Computed values

| Crystal | Symmetry | Case | Theory | Result |
|---|---|---|---|---|
| Fe4MoTa | P-3m1, trigonal | +2.4% biaxial strain parallel to (0001) | PBEsol+DMFT | largest long-lived d-shell local moment in the paramagnetic state 0.598 μB; largest unscreened (instantaneous) d-shell local moment 1.909 μB; quasi-particle mass in units of the bare band mass 1.630 |
| Sr3Sc2ZrO9 | P-3m1 | - | PBEsol | average volume per atom 13.8 Å³ per atom |